At the r2SCAN level, tetragonal TaCs₃Se₄ (I-42m) shows a volume of 51.4 Å³ per atom. According to PET-OMAD-S (machine-learned potential), cubic LuF₃ (Pm-3m) has a volume of 19.9 Å³ per atom. At the MACE-MPA-0 (machine-learned potential) level, hexagonal AlB₂ (P6/mmm) shows a volume of 8.4 Å³ per atom. According to PBEsol, hexagonal Fe₂CuAuO₄ (P-6m2) ((0001) biaxial strain, ε = +1.2%) (remark: doubtful: it relaxed to a cell whose proportions differ from the given one's by over 8%) has a magnetic moment of 0.25 μB per atom. At the mBJ level, orthorhombic Zn₂SrO₃ (Immm) shows a hole mass (harmonic mean over directions) of 1.270 m_e. At the r2SCAN level, Mo2ZnC (R-3m) shows a density of states within about 0.2 eV of the Fermi level of 0.688 states/eV per atom, a mean Fermi velocity of 3.894 10⁵ m/s, a shear modulus (Hill average) of 79.12 GPa, a Young's modulus (Hill average) of 207.7 GPa, an elastic constant C11 of 331.7 GPa and an elastic constant C12 of 76.11 GPa. According to PBEsol, cubic AlW₂Ta (Fm-3m) (remark: without LO-TO splitting) has a highest zone-center phonon of 312 cm⁻¹. At the r2SCAN level, Zr5In2Pb (I4/mmm) shows a volume of 22.5 Å³ per atom. At the RPA@r2SCAN level, Ba2IrC6 (Fm-3m) shows a formation energy of 1.49 eV per atom. According to HSE06, cubic GaMn₂Nb (Fm-3m) (collinear AFM, moments changing sign from one (001) plane to the next) has a magnetic moment of 0.43 μB per atom. According to mBJ, triclinic AuScLu₂O₆ (P-1) has a hole mass (harmonic mean over directions) of 2.132 m_e. At the r2SCAN level, tetragonal CoMgGe (P4/nmm) shows a formation energy of -0.22 eV per atom. According to LDA, trigonal CrCdTlCl₆ (P312) has a hole mass (harmonic mean over directions) of 1.786 m_e, a largest spin moment on one atom of 2.628 μB, a magnetocrystalline anisotropy (positive for an easy axis) of -0.001 meV/atom, a magnetocrystalline anisotropy per volume (positive for an easy axis) of -0.006 MJ/m³ and an orbital moment of the most magnetic element of -0.033 μB. At the DSH level, triclinic C₇H₃ClN₂O₂ (P-1) shows a calculated band gap of 5.52 eV. According to HSE06, rhombohedral SbInF₆ (R-3) ((0001) biaxial strain, ε = -2.25%) (remark: doubtful: it relaxed to a cell whose proportions differ from the given one's by over 8%) has a calculated smallest direct gap of 4.820 eV, a hole mass (harmonic mean over directions) of 1.202 m_e, an energy relative to the unstrained cell of 2.249 meV/atom and a mean in-plane stress, positive in tension of -0.257 GPa. At the PBEsol+D3 level, trigonal HgCd₂MgTe₄ (P3m1) shows an electron effective mass of 0.06 electron masses.